DFT results

Calculations on Rh substituting for Ge (Rh_Ge) in rutile GeO₂ (P4₂/mnm) (charge 0, spin 1/2, about D2h symmetry, nucleus: Ge with 6 O at 1.88 to 1.91 Å, 3.44 Å from the atom with the most spin, mean of 4 alike) with DD-PBE0 on HSE06 geometries yield a quadrupole coupling eQVzz/h of ⁷³Ge of 15.7 MHz and a net spin on the atom (in its Voronoi cell) of 0.000 electrons.
With r2SCAN on HSE06 geometries, we obtain for Ge on Y's site next to a vacancy of O in cubic Y2O3 (Ia-3) (charge -2, spin 1/2, on the Y site with 6 O at a mean 2.28 Å, about C1 symmetry, nucleus: Ge with 1 O at 1.93 Å and 1 Y at 2.94 Å, part of the defect and with the most spin) a quadrupole coupling eQVzz/h of ⁷³Ge of 107 MHz and a net spin on the atom (in its Voronoi cell) of 0.617 electrons.